First-principles data

| formula | space group | case | theory | remark | result |
|---|---|---|---|---|---|
| CsSmSiS4 | P212121 | interstitial Cu | r2SCAN+rVV10 | 4f moments left out | binding energy of one added Cu atom -2.27 eV; volume that one added Cu atom takes up 2.3 Å³; change of the cell's net moment with one Cu atom added 1 μB |
| ordered TiGe0.75Si0.25 | P21/m | copper in an interstitial position | DFT (r2SCAN) | - | binding energy of one added Cu atom -2.00 eV; volume that one added Cu atom takes up 14.8 Å³; change of the cell's net moment with one Cu atom added 0.00 μB |
| β-cadmium diphosphide | P43212 | copper in an interstitial position | DFT (r2SCAN) | may include the filling of a band | binding energy of one added Cu atom -1.95 eV |
| Zr7N8 | P-1 | copper in an interstitial position | DFT (r2SCAN) | - | binding energy of one added Cu atom -1.09 eV; volume that one added Cu atom takes up 1.8 Å³; change of the cell's net moment with one Cu atom added 0.00 μB |